Calculations on a nearest-neighbor B_Ga–Ca_Ga pair in alpha-gallium nitride (charge 0, spin 1/2, about Cs symmetry, nucleus: Ga with 4 N at 1.93 to 1.96 Å, 1.96 Å from the atom with the most spin) with DD-PBE0 on HSE06 geometries (remark: the isotropic part lacks core polarization) yield an isotropic hyperfine parameter a(⁶⁹Ga) of -90.5 MHz and an anisotropic part (A∥ − a_iso)/2 of the ⁶⁹Ga hyperfine interaction of 3.00 MHz.

Calculations on Al on Ga's site next to Ca on Ga's site in beta-Ga2O3 in C2/m (charge 0, spin 1/2, on the Ga site with 6 O at a mean 2.00 Å and the Ga site with 6 O at a mean 2.00 Å, about C1 symmetry, nucleus: Ga with 4 O at 1.81 to 1.92 Å, 1.92 Å from the atom with the most spin) with PBEsol on HSE06 geometries (remark: the isotropic part lacks core polarization) yield an isotropic hyperfine parameter a(⁶⁹Ga) of -51.9 MHz and an anisotropic part (A∥ − a_iso)/2 of the ⁶⁹Ga hyperfine interaction of 1.56 MHz.